Task: estimate the DFT-r2SCAN result for Nb on the Mo site (Nb_Mo) (site 2 of 2) in Mo2Ir5Pt in Amm2, No. 38 (1 in 8).
Answer: substitution energy -1.39 eV

Task: estimate the DFT-r2SCAN result for a neutral Ti vacancy (5-fold site) in BaTi2AlO6 in Cm (30-atom cell, from the pure elements).
Answer: formation energy 5.27 eV

Q: What does HSE06+D3(BJ) give for ZrSnPtS6 in P3m1?
A: The calculated widest gap near the Fermi level is 1.278 eV and the calculated gap between filled and empty levels is 1.278 eV.

Task: estimate the BEEF-vdW result for Bi substituting for Sn (site 1 of 2) in SnSi3C2Ge2 in Pm (1 in 4).
Answer: density of states within about 0.4 eV of the Fermi level 0.140 states/eV per atom

Q: What does optB88-vdW give for a neutral Pd antisite on the Sn site (Pd_Sn) in BaPd4SnP2 in P4/mmm, No. 123 (32-atom cell, from the pure elements) (remark: doubtful: it includes the strain energy of another functional's geometry)?
A: The formation energy is 1.07 eV.

Q: What does DFT-r2SCAN give for CsRb2Mg12As9 in Cmmm, No. 65?
A: The formation energy is -0.82 eV/atom.

Q: What does DFT-HSE06 give for a neutral Zn vacancy (V_Zn) (site 1 of 2) in Mg3CdZn2S6 in R3m, No. 160 (48-atom cell, from the pure elements) (remark: doubtful: it includes the strain energy of another functional's geometry)?
A: The formation energy is 4.96 eV.

Q: What does vdW-DF-cx give for Ba on the Ca site (Ba_Ca) in Sr2CaTaO6 in P21/c, No. 14 (1 in 4)?
A: The density of states within about 0.4 eV of the Fermi level is 0.773 states/eV per atom.

Task: estimate the DFT-HSE06 result for IrCo2NiGa4(11-20) in R-3m, No. 166 (6.2 Å film) (remark: doubtful).
Answer: work function 4.66 eV

Q: What does DFT-r2SCAN give for IrAg2Zn8(001) in Immm, No. 71 (5.7 Å film)?
A: The surface energy is 1.00 J/m2.

Q: What does DFT-r2SCAN give for Y on the Zr site (Y_Zr) (site 1 of 2) in HfZr3O8 in P-4m2, No. 115 (16.7% Y)?
A: The net spin moment of the cell is 0.995 μB and the largest spin moment on one atom is 0.105 μB.

Q: What does HSE12s give for ZrPdSn(001) in Pnma, No. 62 (11.8 Å film)?
A: The calculated band gap is 0.00 eV.

Q: What does DFT-r2SCAN give for a film with its surfaces parallel to the (10-10) planes of Y4PdZn2Al (about 7 Å thick ({211} on the underlying cubic axes), with Ga for the outermost Al)?
A: The density of states within about 0.2 eV of the Fermi level is 0.789 states/eV per atom.

Q: What does DFT-HSE06 give for Sc3Si(010) in Pnma, No. 62 (12.6 Å film)?
A: The work function is 3.23 eV.

Task: estimate the SevenNet-0 (machine-learned potential) result for Sc5RhPd4 in P4/mmm (remark: without LO-TO splitting).
Answer: highest zone-center phonon frequency 195 cm-1

Q: What does MEAM (force field) give for Co3Ni2(11-20) in R-3m, No. 166 (3.7 Å film)?
A: The surface energy is 2.02 J/m2.

Task: estimate the HISS result for a neutral Na antisite on the Ta site (Na_Ta) in NaBaTa2O6 in Cmmm, No. 65 (30-atom cell).
Answer: density of states within about 0.4 eV of the Fermi level 0.445 states/eV per atom

Task: estimate the DFT-HSE06 result for Sn on the Ga site (Sn_Ga) in Ga2Se5 in I4/m, No. 87 (1 in 8) (remark: doubtful: it includes the strain energy of another functional's geometry).
Answer: substitution energy 1.68 eV

Q: What does DFT-HSE06 give for La3P2S(11-20) in P-3m1, No. 164 (8.4 Å film)?
A: The calculated band gap is 0.00 eV.

Task: estimate the r2SCAN+D3(BJ)+SOC result for NbAuAl(11-20) in P-6m2, No. 187 (13.1 Å film).
Answer: work function 4.69 eV

Q: What does r2SCAN+SOC give for Li on the Al site (Li_Al) in Ta3AlC2 MAX phase (1 in 8) (remark: doubtful: it includes the strain energy of another functional's geometry)?
A: The substitution energy is 1.50 eV.

Task: estimate the PBEsol+SOC result for the (010) surface of Rh6NiAl5 in Cmmm (6.3 Å film).
Answer: work function 4.92 eV

Q: What does rVV10 give for I on the Se site (I_Se) (next to 2 Bi and 1 Sb) in BiSbSe2Te in P-1, No. 2 (1 in 12)?
A: The substitution energy is -0.08 eV.

Task: estimate the DFT-r2SCAN result for Pd3PtZnCd in I4/mmm.
Answer: density of states within about 0.4 eV of the Fermi level 0.659 states/eV per atom, shear modulus (Hill average) 52.22 GPa, Young's modulus (Hill average) 141.8 GPa, Poisson's ratio (Hill average) 0.357, longitudinal speed of sound in a polycrystal 4.336 km/s and transverse speed of sound in a polycrystal 2.042 km/s